We ran SCAN0 on SbAsSSe2 [C2/m, #12] (remark: doubtful: it includes the strain energy of another functional's geometry) and found that its mixing energy relative to Sb2SSe2 and As2SSe2 in the R-3m structure is 16.21 meV per atom. We ran r2SCAN+D3(BJ) on SbAs3S2Se4 [Cm, #8] (remark: doubtful: the cell and its end members may not have kept one structure) and found that its mixing energy relative to Sb2SSe2 and As2SSe2 in the R-3m structure is 4.759 meV per atom.